Relaxed structures from a DFT study of the reaction TaI5* → TaI4* + I* on Si-terminated TaSi2(10-12) precovered with 3.9 N(CH3)2 per nm²

They can include metastable forms and reference structures, such as a clean host or a free molecule. Learned potentials proposed many of the starting structures, and made any amorphous part.

A slab (C12H36N6Si60Ta27), relaxed in rev-vdW-DF2 with the first 45 atoms held:
141
Lattice="14.3049 0 0 -4.6427 10.6756 0 0 0 30" pbc="T T F"
Si 10.787 1.638 6
Si 6.519 2.264 6.038
Si -0.298 5.197 6
Si 9.74 5.822 6.038
Si 2.923 8.755 6
Si -1.344 9.381 6.038
Si 13.721 0.529 6.488
Si 2.636 4.087 6.488
Si 5.857 7.646 6.488
Ta 8.317 0.564 6.88
Si 4.068 1.101 6.86
Ta 11.538 4.123 6.88
Si 7.289 4.66 6.86
Ta 0.454 7.681 6.88
Si 10.509 8.218 6.86
Ta 0.257 3.004 7.31
Ta 3.478 6.563 7.31
Ta 6.698 10.121 7.31
Ta 1.67 0.107 7.74
Ta 4.891 3.665 7.74
Ta 8.112 7.224 7.74
Si 9.069 3.049 7.759
Si -2.015 6.607 7.759
Si 1.205 10.166 7.759
Si 12.182 1.921 8.132
Si 1.098 5.48 8.132
Si 4.319 9.038 8.132
Si 6.761 2.045 8.581
Si 2.493 2.671 8.62
Si 9.981 5.604 8.581
Si 5.714 6.229 8.62
Si -1.103 9.162 8.581
Si 8.935 9.788 8.62
Si 9.695 0.936 9.069
Si -1.389 4.494 9.069
Si 1.831 8.053 9.069
Si 0.042 1.508 9.442
Si 3.263 5.067 9.442
Si 6.483 8.625 9.442
Ta 4.291 0.971 9.461
Ta 7.512 4.53 9.461
Ta 10.733 8.088 9.461
Ta 10.536 3.411 9.891
Ta -0.548 6.97 9.891
Ta 2.672 10.528 9.891
Ta 11.946 0.525 10.288
Si 5.052 3.459 10.3
Ta 0.861 4.077 10.287
Si 8.268 6.996 10.297
Ta 4.086 7.642 10.296
Si -2.826 10.558 10.287
Si 8.18 2.306 10.717
Si 11.394 5.866 10.72
Si 0.324 9.427 10.7
Si 1.682 6.622 11.128
Si 12.781 3.077 11.186
Si 5.918 6.036 11.21
Si 9.121 9.586 11.229
Si 4.901 10.19 11.189
Si 2.67 2.508 11.302
Si 5.704 1.347 11.733
Si 8.903 4.918 11.738
Si -2.211 8.473 11.719
Ta 0.295 1.405 11.999
Ta 3.528 4.996 11.965
Ta 6.732 8.527 12.008
Si 10.347 1.912 12.199
Si -0.727 5.471 12.196
Si 2.504 9.022 12.193
Ta 3.29 0.247 12.326
Ta 6.529 3.817 12.355
Ta 9.733 7.373 12.368
Si 12.184 0.362 12.873
Ta 7.951 0.816 12.898
Si 1.088 3.89 12.924
Ta 11.166 4.383 12.882
Si 4.354 7.516 12.919
Ta 0.034 7.981 12.855
Si 7.298 6.229 13.172
Si -3.75 9.812 13.169
Si 4.135 2.779 13.284
Si 1.908 6.341 13.512
Si 8.748 3.235 13.578
Si -2.329 6.76 13.591
Si 0.866 10.354 13.551
Si 12.951 2.603 13.83
Si 5.302 9.978 13.864
N 9.841 4.005 14.85
N -1.188 7.553 14.83
N 6.673 0.236 14.867
N 3.75 2.886 14.991
H 9.08 5.992 14.977
H 7.241 8.191 15.053
H 2.677 8.879 15.067
H -2.158 9.431 15.054
H 13.405 0.035 15.219
H 2.914 0.967 15.155
H 6.103 2.248 15.244
H 4.626 4.788 15.213
H -0.295 5.659 15.179
H 10.588 2.069 15.31
N 13.355 2.129 15.487
N 5.805 9.662 15.525
C 9.404 5.175 15.632
C 2.907 1.935 15.681
H 1.856 2.28 15.717
C 3.948 4.107 15.749
C -0.59 6.553 15.74
C -1.679 8.661 15.669
C 2.333 9.713 15.692
C 6.374 1.344 15.794
C 10.257 2.978 15.824
H 2.989 4.645 15.919
C 6.702 8.591 15.921
C 13.658 0.797 15.97
H 0.423 0.671 16.231
H -1.185 4.091 16.178
H 10.256 5.539 16.235
H 0.307 6.98 16.22
H -0.83 9.119 16.206
H 1.427 9.395 16.241
H 8.571 4.907 16.31
H 9.312 0.542 16.358
H 7.273 1.554 16.399
H 11.08 3.364 16.439
H 6.154 7.753 16.399
H -2.415 8.292 16.41
H 3.104 9.954 16.428
H 5.549 1.073 16.479
H 9.411 2.732 16.493
C -0.761 3.137 16.51
H -1.318 6.271 16.525
H 7.452 8.962 16.646
H 3.256 1.777 16.721
H 4.384 3.876 16.741
C 5.388 10.45 16.664
H 0.309 3.302 16.751
H 13.07 0.584 16.884
H 10.896 0.284 17.134
H 4.922 9.82 17.449
H 13.041 2.841 17.453
